First-principles data

r2SCAN gives Sc4Hf2Tc3Al3 in P-3m1 a crystallographic density Dx of 7.04 g/cm3, a ΔE vs. competing phases of 59 meV atom⁻¹, a cohesive energy (E_coh) of 5.31 eV atom⁻¹ and a N(EF) of 0.45 per eV per atom.
r²SCAN+rVV10 predicts that the Cs2Te(201) surface in Pnma (remark: perhaps lowered by a distortion) has a specific surface energy of 0.29 J m-2.
ensemble Monte Carlo (on r²SCAN's valleys corrected by HSE06) predicts that SrZnOS in P6_3mc has an average electron transit velocity for the first 50 nm traveled in a 100 kV/cm field of 1.19 10⁷ cm/s and a v_drift (electrons, F = 100 kV/cm) of 1.26 10⁷ cm/s.
HSE06 predicts that Sr4Sb2Se in I-42d has a theoretical bandgap of 1.75 eV.
r2SCAN gives the Pb2HfTiO6(02-21) surface in R3m a specific surface energy of 0.99 J m-2.
r2SCAN predicts that the LiCoB4(211) surface in Pbam has a work function of 4.75 eV.
r²SCAN+rVV10 gives B3AsSe2 in R3m a ΔHf of -0.14 eV atom⁻¹.
phonons alone in r²SCAN, at 300 K gives Dy2GeSe in C2/c a mean free path of conduction electrons at 300 K with the r2SCAN meta-GGA of 20.6 nm.